First-principles data

formula & space group & case & experimental value & functional & remark & result \\
\hline
BaGeAs(11-20) & P-6m2 & film thickness 4.6 Å & - & r2SCAN+SOC & - & theoretical band gap 0.00 eV \\
Ga2Al4P3Sb3 & P-4m2 & neutral P on the Al site (P_Al) (site 1 of 2), supercell size: 24 atoms, reference: pure elements & - & SevenNet-l3i5 (machine-learned potential) & - & formation energy 1.72 eV \\
ordered Si0.5Ge0.3125Sn0.1875 & P3m1 & substitutional Mn impurity at the Si site (Mn_Si) (site 5 of 8), 1/24 substitution & - & PBEsol0 & - & theoretical gap between filled and empty levels 0.000 eV; net spin moment of the cell 3 μB; largest spin moment on one atom 4.015 μB \\
cubic SnO2 & Pa-3 & substitutional Rh impurity at the Sn site (Rh_Sn), 1/16 substitution & SnO2 (P42/mnm): band gap 3.7 eV (n-type) & DFT (r2SCAN) & doubtful: the run may have ended in a false, metastable or unconverged electronic or spin state & theoretical widest gap near the Fermi level 0.782 eV; theoretical gap between filled and empty levels 0.000 eV \\